First-principles data

At the LC-ωPBE-D3(BJ)/SMD//B3LYP-D4 with no outer waters level, the aqueous conversion of [Co(C7H6N2)(OH)(H2O)3]⁺ (trigonal bipyramidal, quartet, ligand bound by 1 ring N, protonated at ring N) to [Co(C7H5N2)(H2O)5]⁺ (octahedral, quartet, ligand bound by 1 ring N) (balanced by liquid water; ligand, in any protonation state: benzimidazole) (remark: not checked against measurements) shows a standard Gibbs energy difference (products − reactants) at 25 °C of 18.0 kJ/mol.
At the PBE0-D3(BJ)/SMD//B3LYP-D4 with no outer waters level, the aqueous conversion of [Cu(C5HF6O2)(H2O)4]⁺ (octahedral, doublet, ligand bound by 2 carbonyl O) to [Cu(C5HF6O2)(H2O)3]⁺ (square pyramidal, doublet, ligand bound by 2 carbonyl O) (balanced by liquid water; ligand, in any protonation state: hexafluoroacetylacetonate) (remark: not checked against measurements) shows a standard Gibbs energy difference (products − reactants) at 25 °C of 1.0 kJ/mol.
According to PBE0-D3(BJ)/SMD//B3LYP-D4 with no outer waters, the aqueous conversion of [Au(SO4)2(H2O)2]⁻ (square planar, singlet, ligand bound by 2 sulfuryl O) to [Au(HSO4)(SO4)(OH)]⁻ (square planar, singlet, ligand bound by 3 sulfuryl O, protonated at sulfuryl O) (balanced by liquid water; ligand, in any protonation state: sulfate) (remark: not checked against measurements) has a standard Gibbs energy difference (products − reactants) at 25 °C of 3.6 kJ/mol.
At the LC-ωPBE-D3(BJ)/SMD//B3LYP-D4 with no outer waters level, the aqueous conversion of [Zr(C3H2O4)(OH)(H2O)4]⁺ (distorted pentagonal bipyramidal, singlet, ligand bound by 2 carboxyl O) to [Zr(C3H2O4)(OH)(H2O)3]⁺ (octahedral, singlet, ligand bound by 2 carboxyl O) (balanced by liquid water; ligand, in any protonation state: malonate) (remark: not checked against measurements) shows a standard Gibbs energy difference (products − reactants) at 25 °C of 5.6 kJ/mol.
At the r2SCAN-D4/SMD//B3LYP-D4 with no outer waters level, the aqueous conversion of [CrO2(C3H3O4)(OH)] (tetrahedral, singlet, ligand bound by 1 carboxyl O, protonated at carboxyl O) to [CrO3(C3H4O4)] (tetrahedral, singlet, ligand bound by 1 carboxyl O, protonated at carboxyl O ×2) (balanced by liquid water; ligand, in any protonation state: malonate) (remark: not checked against measurements) shows a standard Gibbs energy difference (products − reactants) at 25 °C of 10.5 kJ/mol.
According to r2SCAN-D4/SMD//B3LYP-D4 with no outer waters, the aqueous conversion of [Pb(C2H3O2)(OH)(H2O)] (roughly seesaw, singlet, ligand bound by 2 carboxyl O) to [Pb(C2H3O2)(OH)] (trigonal pyramidal, singlet, ligand bound by 2 carboxyl O) (balanced by liquid water; ligand, in any protonation state: acetate) (remark: not checked against measurements) has a standard Gibbs energy difference (products − reactants) at 25 °C of 1.2 kJ/mol.
According to PBE0-D3(BJ)/SMD//B3LYP-D4 with no outer waters, the aqueous conversion of [Sn(H3SiO4)(OH)(H2O)2] (seesaw, singlet, ligand bound by 1 O, protonated at O ×3) to [Sn(H4SiO4)(OH)2(H2O)] (seesaw, singlet, ligand bound by 1 OH, protonated at O ×3 and coordinated O) (balanced by liquid water; ligand, in any protonation state: silicate) (remark: not checked against measurements) has a standard Gibbs energy difference (products − reactants) at 25 °C of 15.0 kJ/mol.
At the PBE0-D3(BJ)/SMD//B3LYP-D4 with no outer waters level, the aqueous conversion of [Mn(H2PO4)2(H2O)4] (octahedral, sextet, ligand bound by 2 phosphoryl O, protonated at phosphoryl O ×4) to [Mn(H2PO4)2(H2O)3] (trigonal bipyramidal, sextet, ligand bound by 2 phosphoryl O, protonated at phosphoryl O ×4) (balanced by liquid water; ligand, in any protonation state: phosphate) (remark: not checked against measurements) shows a standard Gibbs energy difference (products − reactants) at 25 °C of 11.7 kJ/mol.